DFT results

According to HSE12, InGa₅P₃As₃ in P3m1 has a calculated smallest direct gap of 1.357 eV.

At the HSE06 level, AgCaScF₆ in P3 shows a calculated smallest direct gap of 5.765 eV, a shear modulus (Hill average) of 37.15 GPa, a Young's modulus (Hill average) of 98.73 GPa, an elastic constant C11 of 133.6 GPa, an elastic constant C12 of 66.46 GPa and an elastic constant C13 of 79.38 GPa.